Calculated properties

TbAu2Al2 (P4/nmm, tetragonal) by r2SCAN (remark: 4f moments left out) -> net magnetization 0.00 μ_B/atom